{"compound": "loss of CO from gas-phase Ni(CO)3⁺ to form Ni(CO)2⁺", "method": "ωB97M-V//ωB97X-D3(BJ)", "remark": "not checked against measurements; unsure, as CCSD(T) disagrees; the double hybrid and the other functionals disagree", "ΔE of dissociation at 0 K [eV]": 0.93}
{"compound": "gas-phase fragmentation pathway [AsCl]⁻ → [Cl]⁻ + As", "method": "ωB97M-V//ωB97X-D3(BJ)", "remark": "not checked against measurements", "ΔE of dissociation at 0 K [eV]": 0.90}
{"compound": "gas-phase dissociation Ge(iPr)Cl3⁺ → GeCl3 + iPr⁺", "method": "ωB97M-V//ωB97X-D3(BJ)", "remark": "not checked against measurements", "ΔE of dissociation at 0 K [eV]": 0.65}
{"compound": "Zr(NH2)⁺ formation from gaseous ZrCl(NH2)⁺ by neutral loss of Cl", "method": "ωB97M-V//ωB97X-D3(BJ)", "remark": "not checked against measurements", "ΔE of dissociation at 0 K [eV]": 4.70}
{"compound": "gas-phase dissociation Hf(SH)⁻ (rearranged) → Hf + SH⁻", "method": "ωB97M-V//ωB97X-D3(BJ)", "remark": "not checked against measurements; an atom's spin-orbit lowering may be too small", "ΔE of dissociation at 0 K [eV]": 4.16}
{"compound": "GaCl(PH3)⁺ formation from gaseous GaCl2(PH3)⁺ by neutral loss of Cl", "method": "ωB97M-V//ωB97X-D3(BJ)", "remark": "not checked against measurements", "ΔE of dissociation at 0 K [eV]": 3.91}
{"compound": "gas-phase reaction HfF2Cl2⁻ → HfFCl2 + F⁻", "method": "ωB97M-V//ωB97X-D3(BJ)", "remark": "not checked against measurements", "ΔE of dissociation at 0 K [eV]": 4.37}
{"compound": "gas-phase dissociation Si(OMe)(OEt)⁻ → Si(OEt)⁻ + OCH3", "method": "ωB97M-V//ωB97X-D3(BJ)", "remark": "not checked against measurements; more diffuse functions might bind the anion more; the ion is at best metastable", "ΔE of dissociation at 0 K [eV]": 4.13}
{"compound": "gas-phase dissociation HfCl2(OMe)2⁺ → HfCl(OMe)2⁺ + Cl", "method": "ωB97M-V//ωB97X-D3(BJ)", "remark": "not checked against measurements", "ΔE of dissociation at 0 K [eV]": 1.78}
{"compound": "breakup of free BCl2(NH3)⁺ into the NH3⁺ fragment ion and its neutral partner BCl2", "method": "ωB97M-V//ωB97X-D3(BJ)", "remark": "not checked against measurements", "ΔE of dissociation at 0 K [eV]": 5.75}
{"compound": "gas-phase dissociation ZnCl(Me-amd)⁺ → ZnCl⁺ + Me-amd", "system": "Me-amd: N,N'-dimethylacetamidinato", "method": "ωB97M-V//ωB97X-D3(BJ)", "remark": "not checked against measurements", "ΔE of dissociation at 0 K [eV]": 4.75}
{"compound": "MnF⁺ formation from gaseous MnOF⁺ by neutral loss of O", "method": "ωB97M-V//ωB97X-D3(BJ)", "remark": "not checked against measurements; spin-contaminated", "ΔE of dissociation at 0 K [eV]": 1.57}
{"compound": "gas-phase dissociation Ta(NEt)F3⁺ → Ta(NEt)F2 + F⁺", "method": "ωB97M-V//ωB97X-D3(BJ)", "remark": "not checked against measurements", "ΔE of dissociation at 0 K [eV]": 14.64}
{"compound": "gas-phase dissociation Sn(acac)⁻ → Sn⁻ + acac", "system": "acac: acetylacetonato", "method": "ωB97M-V//ωB97X-D3(BJ)", "remark": "not checked against measurements; a ground state's spin is unsure", "ΔE of dissociation at 0 K [eV]": 2.84}
{"compound": "the gas-phase dissociation V(NH2)2⁻ → V(NH2) + NH2⁻", "method": "ωB97M-V//ωB97X-D3(BJ)", "remark": "not checked against measurements; a ground state's spin is unsure; the ion may have a lower form", "ΔE of dissociation at 0 K [eV]": 3.29}
{"compound": "gas-phase dissociation MgH(vinyl)⁻ → Mg(vinyl) + H⁻", "method": "ωB97M-V//ωB97X-D3(BJ)", "remark": "not checked against measurements", "ΔE of dissociation at 0 K [eV]": 2.37}
{"compound": "ZnCl2⁻ + PH3 dissociation channel of gas-phase ZnCl2(PH3)⁻ (a loose complex of fragments)", "method": "ωB97M-V//ωB97X-D3(BJ)", "remark": "not checked against measurements", "ΔE of dissociation at 0 K [eV]": 0.16}
{"compound": "gas-phase dissociation TiCl(OEt)⁻ → Ti(OEt)⁻ + Cl", "method": "ωB97M-V//ωB97X-D3(BJ)", "remark": "not checked against measurements", "ΔE of dissociation at 0 K [eV]": 5.46}
{"compound": "gas-phase dissociation MoMeCl5⁺ (rearranged) → MoCl5⁺ + CH3", "method": "ωB97M-V//ωB97X-D3(BJ)", "remark": "not checked against measurements", "ΔE of dissociation at 0 K [eV]": 3.13}
{"compound": "removal of one neutral oxygen atom from gaseous AsOF2⁻ to leave AsF2⁻", "method": "ωB97M-V//ωB97X-D3(BJ)", "remark": "not checked against measurements", "ΔE of dissociation at 0 K [eV]": 6.25}
{"compound": "reaction PdH⁺(g) → Pd(g) + H⁺(g)", "method": "ωB97M-V//ωB97X-D3(BJ)", "remark": "not checked against measurements", "ΔE of dissociation at 0 K [eV]": 7.05}
{"compound": "gas-phase dissociation ZrCl3(OtBu)⁺ → ZrCl2(OtBu) + Cl⁺", "method": "ωB97M-V//ωB97X-D3(BJ)", "remark": "not checked against measurements", "ΔE of dissociation at 0 K [eV]": 8.06}
{"compound": "CoO⁺ formation from gaseous CoOCl⁺ by neutral loss of Cl", "method": "ωB97M-V//ωB97X-D3(BJ)", "remark": "not checked against measurements; the double hybrid and the other functionals disagree; a ground state's spin is unsure", "ΔE of dissociation at 0 K [eV]": 1.50}
{"compound": "B(NH2)⁺ formation from gaseous BF(NH2)⁺ by neutral loss of F", "method": "ωB97M-V//ωB97X-D3(BJ)", "remark": "not checked against measurements", "ΔE of dissociation at 0 K [eV]": 7.45}
{"compound": "the gas-phase dissociation GeCl2(py)⁺ → GeCl2 + pyridine⁺", "system": "py: pyridine", "method": "ωB97M-V//ωB97X-D3(BJ)", "remark": "not checked against measurements", "ΔE of dissociation at 0 K [eV]": 2.01}
{"compound": "gas-phase dissociation InBr3(SMe2)⁺ (in loosely held pieces) → InBr3⁺ + Me2S", "method": "ωB97M-V//ωB97X-D3(BJ)", "remark": "not checked against measurements; DFT may falsely share the charge between the ion's pieces", "ΔE of dissociation at 0 K [eV]": 2.20}
{"compound": "gas-phase dissociation Sc(OMe)2⁻ → Sc(OMe) + OCH3⁻", "method": "ωB97M-V//ωB97X-D3(BJ)", "remark": "not checked against measurements", "ΔE of dissociation at 0 K [eV]": 3.69}
{"compound": "gas-phase fragmentation pathway [NO]⁻ → [O]⁻ + N", "method": "ωB97M-V//ωB97X-D3(BJ)", "remark": "not checked against measurements", "ΔE of dissociation at 0 K [eV]": 5.20}
{"compound": "gas-phase dissociation Si(allyl)F3⁻ → Si(allyl)F2⁻ (rearranged) + F", "method": "ωB97M-V//ωB97X-D3(BJ)", "remark": "not checked against measurements; the ion is at best metastable", "ΔE of dissociation at 0 K [eV]": 4.35}
{"compound": "gas-phase dissociation ZrCp2Cl⁺ → ZrCpCl⁺ + Cp", "method": "ωB97M-V//ωB97X-D3(BJ)", "remark": "not checked against measurements", "ΔE of dissociation at 0 K [eV]": 4.66}
{"compound": "gas-phase dissociation HfI(NMe2)⁺ → Hf(NMe2)⁺ + I", "method": "ωB97M-V//ωB97X-D3(BJ)", "remark": "not checked against measurements", "ΔE of dissociation at 0 K [eV]": 2.90}
{"compound": "gas-phase reaction TaOF2⁻ → TaF2 + O⁻", "method": "ωB97M-V//ωB97X-D3(BJ)", "remark": "not checked against measurements; a ground state's spin is unsure", "ΔE of dissociation at 0 K [eV]": 8.31}